Simulation summary

r2SCAN meta-GGA gives Al<sub>7</sub>Zn in #225 a density ρ of 3.35 g/cm3, an E<sub>compound</sub> − E<sub>competing</sub> phases of 20 meV atom⁻¹, an E<sub>coh</sub> of 3.31 eV/atom and a Fermi-level density of states of 0.28 per eV per atom.
r2SCAN meta-GGA predicts that half-Heusler MnPdTe has a density ρ of 7.61 g/cm3, an E<sub>coh</sub> of 3.66 eV/atom and a Fermi-level density of states of 0.02 per eV per atom.
r2SCAN meta-GGA gives Mn2FeS3 in P6322 a density ρ of 4.40 g/cm3, an E<sub>compound</sub> − E<sub>competing</sub> phases of 70 meV atom⁻¹ and an E<sub>coh</sub> of 4.19 eV/atom.
r2SCAN+rVV10 gives CoKS<sub>2</sub> in #15 a density ρ of 2.92 g/cm3, an E<sub>compound</sub> − E<sub>competing</sub> phases of 41 meV atom⁻¹ and an E<sub>coh</sub> of 3.83 eV/atom.
DFT (PBE) predicts that F<sub>2</sub>OV in #46 has a density ρ of 3.27 g/cm3, an E<sub>compound</sub> − E<sub>competing</sub> phases of -2 meV atom⁻¹, an E<sub>coh</sub> of 5.43 eV/atom and a Fermi-level density of states of 0.52 per eV per atom. In experiments on F2OV (phase not stated), the density is 3.396 g/cm³ (293 K, pycnometry).
r2SCAN+rVV10 predicts that PtTaTe<sub>5</sub> in #63 has a density ρ of 8.52 g/cm3, an E<sub>compound</sub> − E<sub>competing</sub> phases of -9 meV atom⁻¹, an E<sub>coh</sub> of 4.24 eV/atom and a Fermi-level density of states of 0.20 per eV per atom.
r2SCAN+rVV10 predicts that CaIrO3-type F<sub>3</sub>MgNa has a density ρ of 3.22 g/cm3, an E<sub>compound</sub> − E<sub>competing</sub> phases of 26 meV atom⁻¹ and an E<sub>coh</sub> of 4.64 eV/atom. Measurements on F3MgNa (orthorhombic perovskite (neighborite), Pnma) find a density of 3.06 g/cm³.
r2SCAN meta-GGA predicts that AsIYb<sub>2</sub> in #194 has a density ρ of 7.82 g/cm3, an E<sub>compound</sub> − E<sub>competing</sub> phases of -10 meV atom⁻¹, an E<sub>coh</sub> of 3.62 eV/atom and a Fermi-level density of states of 0.54 per eV per atom.
r2SCAN+rVV10 predicts that Cl<sub>2</sub>F<sub>2</sub>Th in #12 has a density ρ of 5.57 g/cm3, an E<sub>compound</sub> − E<sub>competing</sub> phases of -4 meV atom⁻¹ and an E<sub>coh</sub> of 5.67 eV/atom.
r2SCAN meta-GGA gives BeH<sub>4</sub>Mg in #141 a density ρ of 1.26 g/cm3 and an E<sub>coh</sub> of 2.65 eV/atom.
DFT (PBE) predicts that Eu<sub>2</sub>MgO<sub>6</sub>Si in #225 has a density ρ of 6.96 g/cm3, an E<sub>compound</sub> − E<sub>competing</sub> phases of 105 meV atom⁻¹, an E<sub>coh</sub> of 5.64 eV/atom and a Fermi-level density of states of 0.83 per eV per atom.
r2SCAN+U gives Li3Co5O10 in C2/c a density ρ of 4.71 g/cm3 and an E<sub>compound</sub> − E<sub>competing</sub> phases of 50 meV atom⁻¹.
r2SCAN meta-GGA predicts that FeNi<sub>3</sub> in #166 has a density ρ of 8.89 g/cm3, an E<sub>compound</sub> − E<sub>competing</sub> phases of 12 meV atom⁻¹, an E<sub>coh</sub> of 4.77 eV/atom and a Fermi-level density of states of 0.59 per eV per atom.
r2SCAN+U gives Tl3CrO4 in P21 a density ρ of 7.17 g/cm3 and an E<sub>compound</sub> − E<sub>competing</sub> phases of 11 meV atom⁻¹.
DFT (PBE) predicts that Cu<sub>2</sub>Gd in #74 has a density ρ of 8.53 g/cm3, an E<sub>compound</sub> − E<sub>competing</sub> phases of -39 meV atom⁻¹, an E<sub>coh</sub> of 3.83 eV/atom and a Fermi-level density of states of 0.67 per eV per atom.
DFT (PBE) gives Ca<sub>2</sub>Cl<sub>6</sub>V in #148 a density ρ of 2.12 g/cm3, an E<sub>compound</sub> − E<sub>competing</sub> phases of 27 meV atom⁻¹ and an E<sub>coh</sub> of 3.99 eV/atom.
r2SCAN meta-GGA predicts that Lu<sub>3</sub>Pt<sub>2</sub>RhSn<sub>3</sub> in #189 has a density ρ of 12.41 g/cm3, an E<sub>coh</sub> of 5.50 eV/atom and a Fermi-level density of states of 0.325 per eV per atom.
r2SCAN meta-GGA predicts that zinc blende MgTe has a density ρ of 3.73 g/cm3, an E<sub>compound</sub> − E<sub>competing</sub> phases of -525 meV atom⁻¹ and an E<sub>coh</sub> of 3.05 eV/atom. In the lab, MgTe (phase not stated) shows a cohesive energy of 2.86 eV per atom (heats of formation). In the lab, MgTe (wurtzite, P63mc) shows a density of 3.85 g/cm³.
r2SCAN meta-GGA predicts that AgNa<sub>4</sub>Pt<sub>4</sub>Sn in #5 has a density ρ of 8.52 g/cm3, an E<sub>coh</sub> of 3.57 eV/atom and a Fermi-level density of states of 0.32 per eV per atom.
r2SCAN meta-GGA predicts that BaIr in Pnma has a density ρ of 8.92 g/cm3, an E<sub>coh</sub> of 4.87 eV/atom and a Fermi-level density of states of 0.30 per eV per atom.
r2SCAN+rVV10 predicts that AsCsRb<sub>2</sub> in #186 has a density ρ of 3.63 g/cm3, an E<sub>compound</sub> − E<sub>competing</sub> phases of 12 meV atom⁻¹ and an E<sub>coh</sub> of 1.81 eV/atom.
r2SCAN+U gives F<sub>2</sub>Ti in #136 a density ρ of 3.56 g/cm3 and an E<sub>compound</sub> − E<sub>competing</sub> phases of 82 meV atom⁻¹. In the lab, F2Ti (phase not stated) shows a density of 3.7 g/cm³.
r2SCAN+rVV10 predicts that Cl<sub>6</sub>Cs<sub>2</sub>LuNa in #166 has a density ρ of 3.76 g/cm3, an E<sub>compound</sub> − E<sub>competing</sub> phases of 17 meV atom⁻¹ and an E<sub>coh</sub> of 4.02 eV/atom.
r2SCAN meta-GGA gives CuKTe<sub>2</sub>Zn in #119 a density ρ of 5.13 g/cm3, an E<sub>compound</sub> − E<sub>competing</sub> phases of 37 meV atom⁻¹ and an E<sub>coh</sub> of 2.78 eV/atom. Experiment gives CuKTe2Zn (tetragonal, I4/mmm) a density of 5.172 g/cm³ (calculated from X-ray cell).